Computed values

With r²SCAN, we obtain for AlGaAsP (R3m, no. 160) a high-frequency dielectric constant ε∞ of 8.96, an ε_ionic of 2.10, a refractive index of 2.99, a birefringence Δn of 0.011, a reflectance in the transparent region below the gap of 0.249 and an optical polarizability of 15.0 Å³ per formula unit.

Calculations on blödite-type Na2Zn(SO4)2·4H2O with r²SCAN yield a high-frequency dielectric constant ε∞ of 2.32, an ε_ionic of 3.80, a refractive index of 1.52, a birefringence Δn of 0.002, a reflectance in the transparent region below the gap of 0.043 and an optical polarizability of 17.8 Å³ per formula unit. In experiments on it, the refractive index is 1.511 (at 589 nm, middle principal value).

With HSE, we obtain for KFe(SO4)2 (C2/m) a high-frequency dielectric constant ε∞ of 2.72, a refractive index of 1.65, a birefringence Δn of 0.108, a reflectance in the transparent region below the gap of 0.060 and an optical polarizability of 14.4 Å³ per formula unit. In the lab, KFe(SO4)2 (C2/m) shows a refractive index of 1.593 (yavapaiite, at 589 nm, least principal value).

With r²SCAN, we obtain for KPd2O3 (R-3m) a high-frequency dielectric constant ε∞ of 5.67, an ε_ionic of 2.44, a refractive index of 2.38, a birefringence Δn of 0.997, a reflectance in the transparent region below the gap of 0.167 and an optical polarizability of 14.5 Å³ per formula unit.

Calculations on CuP2O6 (C2/c, no. 15) with HSE yield a high-frequency dielectric constant ε∞ of 2.38, a refractive index of 1.54, a birefringence Δn of 0.111, a reflectance in the transparent region below the gap of 0.046 and an optical polarizability of 9.75 Å³ per formula unit.

Calculations on Ga2GeSe4 (Cccm, no. 66) with r²SCAN (remark: has imaginary modes) yield a high-frequency dielectric constant ε∞ of 11.1, a refractive index of 3.33, a birefringence Δn of 0.162, a reflectance in the transparent region below the gap of 0.289, an optical polarizability of 31.1 Å³ per formula unit and a highest polar LO phonon frequency of 276 1/cm.

Calculations on Ni2SiO4 olivine with HSE yield a high-frequency dielectric constant ε∞ of 3.52, a refractive index of 1.88, a birefringence Δn of 0.056, a reflectance in the transparent region below the gap of 0.093 and an optical polarizability of 7.74 Å³ per formula unit. Experimentally, it has a refractive index of 1.976 (orthorhombic, at 589 nm, least principal value).

With HSE, we obtain for Sn2PdAgF11 (C2/m, no. 12) a high-frequency dielectric constant ε∞ of 2.40, a refractive index of 1.55, a birefringence Δn of 0.021, a reflectance in the transparent region below the gap of 0.046 and an optical polarizability of 17.1 Å³ per formula unit.

With r²SCAN, we obtain for K3B6O10Cl (R3m, no. 160) a high-frequency dielectric constant ε∞ of 2.41, an ε_ionic of 3.07, a refractive index of 1.55, a birefringence Δn of 0.047, a reflectance in the transparent region below the gap of 0.047 and an optical polarizability of 19.8 Å³ per formula unit. Experiment gives K3B6O10Cl (R3m) a size of the birefringence of 0.0464 (single crystal, at 1064 nm, minimum deviation).

Calculations on BaSbF5 (Pbcm, no. 57) with HSE yield a high-frequency dielectric constant ε∞ of 2.41, a refractive index of 1.55, a birefringence Δn of 0.044, a reflectance in the transparent region below the gap of 0.047 and an optical polarizability of 9.36 Å³ per formula unit.

With r2SCAN+U and HSE06, we obtain for Al4Mn3YO12 (Im-3, no. 204) a high-frequency dielectric constant ε∞ of 4.31, an ε_ionic of 14.5, a refractive index of 2.08, a birefringence Δn of 0.000, a reflectance in the transparent region below the gap of 0.122 and an optical polarizability of 23.1 Å³ per formula unit.

With r²SCAN, we obtain for GaZn2SbO6 (R3, no. 146) a high-frequency dielectric constant ε∞ of 4.26, an ε_ionic of 11.9, a refractive index of 2.06, a birefringence Δn of 0.032, a reflectance in the transparent region below the gap of 0.120 and an optical polarizability of 13.0 Å³ per formula unit.

With HSE, we obtain for GeF3 (R-3, no. 148) a high-frequency dielectric constant ε∞ of 2.50, a refractive index of 1.58, a birefringence Δn of 0.025, a reflectance in the transparent region below the gap of 0.051 and an optical polarizability of 4.33 Å³ per formula unit.

Calculations on NiFeV4O12 (C2) with HSE yield a high-frequency dielectric constant ε∞ of 4.20, a refractive index of 2.05, a birefringence Δn of 0.056, a reflectance in the transparent region below the gap of 0.118 and an optical polarizability of 29.6 Å³ per formula unit.

With r2SCAN and r2SCAN+rVV10, we obtain for AgC2N3 (Pnma, no. 62) (remark: has imaginary modes) a high-frequency dielectric constant ε∞ of 3.63, a refractive index of 1.90, a birefringence Δn of 0.594, a reflectance in the transparent region below the gap of 0.097, an optical polarizability of 9.18 Å³ per formula unit and a highest polar LO phonon frequency of 2349 1/cm.

Calculations on Na6O9S2 (Fm-3m, no. 225) with r²SCAN yield a high-frequency dielectric constant ε∞ of 2.24, an ε_ionic of 2.67, a refractive index of 1.50, a birefringence Δn of 0.000, a reflectance in the transparent region below the gap of 0.040 and an optical polarizability of 15.6 Å³ per formula unit.

Calculations on TaTiFeO6 (P4_2nm, no. 102) with r2SCAN+U and HSE06 yield a high-frequency dielectric constant ε∞ of 5.55, an ε_ionic of 51.4, a refractive index of 2.36, a birefringence Δn of 0.142, a reflectance in the transparent region below the gap of 0.163 and an optical polarizability of 14.1 Å³ per formula unit.

With HSE, we obtain for TiNa2Cl4 (Pbam, no. 55) a high-frequency dielectric constant ε∞ of 2.74, a refractive index of 1.65, a birefringence Δn of 0.059, a reflectance in the transparent region below the gap of 0.061 and an optical polarizability of 14.0 Å³ per formula unit.

Calculations on FeMgP4O12 (C2/c, no. 15) with r2SCAN+U and HSE06 yield a high-frequency dielectric constant ε∞ of 2.54, an ε_ionic of 3.05, a refractive index of 1.59, a birefringence Δn of 0.018, a reflectance in the transparent region below the gap of 0.052 and an optical polarizability of 17.5 Å³ per formula unit.

With r²SCAN, we obtain for Ag2BaGeS4 (I-42m, no. 121) (remark: has imaginary modes) a high-frequency dielectric constant ε∞ of 6.00, an ε_ionic of 4.62, a refractive index of 2.45, a birefringence Δn of 0.218, a reflectance in the transparent region below the gap of 0.177 and an optical polarizability of 28.3 Å³ per formula unit.

Calculations on AmI2 (P21/c) with r2SCAN+rVV10 and HSE06 yield a high-frequency dielectric constant ε∞ of 4.83, an ε_ionic of 3.62, a refractive index of 2.20, a birefringence Δn of 0.073, a reflectance in the transparent region below the gap of 0.140 and an optical polarizability of 15.7 Å³ per formula unit.

With HSE, we obtain for BiCaF6 (R-3, no. 148) a high-frequency dielectric constant ε∞ of 2.26, a refractive index of 1.50, a birefringence Δn of 0.016, a reflectance in the transparent region below the gap of 0.041 and an optical polarizability of 10.0 Å³ per formula unit.

With r²SCAN, we obtain for CuMgYP2 (P3m1, no. 156) a high-frequency dielectric constant ε∞ of 12.1, an ε_ionic of 8.70, a refractive index of 3.48, a birefringence Δn of 0.018, a reflectance in the transparent region below the gap of 0.306 and an optical polarizability of 17.8 Å³ per formula unit.

With r²SCAN, we obtain for InScS2 (R3m, no. 160) a high-frequency dielectric constant ε∞ of 10.0, an ε_ionic of 64.5, a refractive index of 3.17, a birefringence Δn of 0.119, a reflectance in the transparent region below the gap of 0.270 and an optical polarizability of 16.3 Å³ per formula unit.